WC predicts that zinc incorporated on the aluminum sublattice (site 4 of 4) in trigonal indium aluminum phosphide (InAl₂P₃) (space group #156) (substituted fraction x = 1/16) (remark: doubtful: the moment doesn't fit the electron count, so bands are partly filled on this k-mesh) has a total spin magnetic moment of the cell of 0.545 μB and a maximum spin magnetic moment on a single atom of 0.035 μB.

vdW-DF-cx+U predicts that chromium incorporated on the germanium sublattice in rhombohedral germanium telluride (doped with 12.5% chromium) has a total spin magnetic moment of the cell of 4 μB and a maximum spin magnetic moment on a single atom of 4.101 μB.

LAK gives a neutral Si interstitial in KAlSiO4 (space group I-4) (28-atom cell) a total spin magnetic moment of the cell of 2 μB and a maximum spin magnetic moment on a single atom of 0.566 μB.

r2SCAN+rVV10 predicts that a neutral vacant cesium site (next to 2 Br and 4 Cl) in cubic Cs₄Cl₃Br (space group #221) (32-atom supercell) (remark: doubtful) has a total spin magnetic moment of the cell of 1 μB.

r2SCAN+D3(BJ) gives Cd substituting for In (site 2 of 2) in Sc3In2Al3N8 (space group R3m) (25% Cd) (remark: doubtful) a total spin magnetic moment of the cell of 0.430 μB and a maximum spin magnetic moment on a single atom of 0.409 μB.

PBEsol+D3(BJ) predicts that Sn substituting for Bi in CsBiSe2 (space group R-3m) (1 in 7) has a total spin magnetic moment of the cell of 1 μB and a maximum spin magnetic moment on a single atom of 0.222 μB.

optB88-vdW predicts that a neutral vacant zirconium site in rhombohedral nickel zirconium fluoride (NiZrF₆) (space group #148) (32-atom supercell) (remark: doubtful) has a total spin magnetic moment of the cell of 6 μB and a maximum spin magnetic moment on a single atom of 1.779 μB.

DFT-LDA gives a neutral Br vacancy (15-fold site) in Sr7H12Br2 (space group P-6) (63-atom cell) a total spin magnetic moment of the cell of 1.002 μB and a maximum spin magnetic moment on a single atom of 0.023 μB.

TASK predicts that titanium incorporated on the germanium sublattice in rhombohedral GST124 (GeSb₂Te₄) (space group #160) (substituted fraction x = 1/7) has a total spin magnetic moment of the cell of 2 μB and a maximum spin magnetic moment on a single atom of 1.305 μB.

r2SCAN+rVV10 gives titanium incorporated on the magnesium sublattice in chalcopyrite magnesium silicon phosphide (space group #122) (substituted fraction x = 1/8) a total spin magnetic moment of the cell of 2 μB and a maximum spin magnetic moment on a single atom of 1.345 μB.

LAK gives neutral hydrogen at an interstitial site in trigonal CaFeTeO₆ (space group #149) (27-atom supercell) a total spin magnetic moment of the cell of 13 μB and a maximum spin magnetic moment on a single atom of 3.737 μB.

r2SCAN+D3(BJ)-ATM predicts that a neutral vacant indium site in orthorhombic indium gallium aluminum nitride (In₂GaAlN₄) (space group #38) (32-atom supercell) has a total spin magnetic moment of the cell of 3 μB and a maximum spin magnetic moment on a single atom of 0.651 μB.

r2SCAN meta-GGA predicts that a neutral Ga-on-P antisite (site 4 of 7) in InGa4Al2P7 (space group R3m) (42-atom cell) (remark: doubtful: the moment doesn't fit the electron count, so bands are partly filled on this k-mesh) has a total spin magnetic moment of the cell of 1.75 μB and a maximum spin magnetic moment on a single atom of 0.263 μB.

GGA-PBEsol predicts that lead incorporated on the indium sublattice in monoclinic indium disilicate (In₂Si₂O₇) (space group #12) (substituted fraction x = 1/6) has a total spin magnetic moment of the cell of 0.974 μB and a maximum spin magnetic moment on a single atom of 0.190 μB.

PBEsol+D3 gives arsenic incorporated on the tellurium sublattice (site 1 of 5) in trigonal Mg₂Cd₄SeTe₅ (space group #156) (substituted fraction x = 1/15) (remark: doubtful) a total spin magnetic moment of the cell of 0.432 μB and a maximum spin magnetic moment on a single atom of 0.126 μB.

r2SCAN+rVV10 predicts that neutral magnesium on the gallium site (site 2 of 2) in monoclinic Mg₃Ga₂GeO₈ (space group #8) (28-atom supercell) has a total spin magnetic moment of the cell of 1 μB and a maximum spin magnetic moment on a single atom of 0.482 μB.